We ran ωB97M-V//ωB97X-D3(BJ) on the gas-phase dissociative electron attachment e⁻ + Y(NH2)(OEt)2 → Y(OEt)2⁻ + NH2 (remark: not checked against measurements) and found that its 0 K thermochemical threshold energy is 3.30 eV.

When the gas-phase dissociative ionization e⁻ + YCl2(NHtBu) → YCl(NHtBu)⁺ (rearranged) + Cl + 2 e⁻ is calculated with r²SCAN-D4//ωB97X-D3(BJ) (remark: not checked against measurements), the 0 K thermochemical threshold energy is 10.88 eV.

When the gas-phase dissociative electron attachment e⁻ + Ta(NtBu)F → Ta(NtBu)⁻ + F is calculated with CCSD(T)//ωB97X-D3(BJ) (remark: not checked against measurements; spin-contaminated), the 0 K thermochemical threshold energy is 5.60 eV.

When the gas-phase dissociative electron attachment e⁻ + GeEtCl3 → GeEtCl2 + Cl⁻ is calculated with CCSD(T)//ωB97X-D3(BJ) (remark: not checked against measurements), the 0 K thermochemical threshold energy is 0.53 eV.

We ran B2GP-PLYP-D3(BJ)//ωB97X-D3(BJ) on the gas-phase EI fragmentation LaCl₂(NiPr₂) + e⁻ → [NiPr₂]⁺ (rearrangement ion) + LaCl₂ + 2e⁻ (remark: not checked against measurements) and found that its 0 K thermochemical threshold energy is 8.46 eV.

When the gas-phase dissociative ionization e⁻ + CrCp(CO)(NO) → Cr(CO)(NO)⁺ + Cp + 2 e⁻ is calculated with PBE0-D3(BJ)//ωB97X-D3(BJ) (remark: not checked against measurements), the 0 K thermochemical threshold energy is 10.82 eV.

When the gas-phase dissociative ionization e⁻ + As(NEt2)2(OH) → As(NEt2)2⁺ + OH + 2 e⁻ is calculated with PBE0-D3(BJ)//ωB97X-D3(BJ) (remark: not checked against measurements), the 0 K thermochemical threshold energy is 9.12 eV.

When the gas-phase dissociative electron attachment e⁻ + V(NtBu)Cl3 → V(NtBu)Cl2 + Cl⁻ is calculated with PBE0-D3(BJ)//ωB97X-D3(BJ) (remark: not checked against measurements; the double hybrid and the other functionals disagree), the 0 K thermochemical threshold energy is -0.09 eV.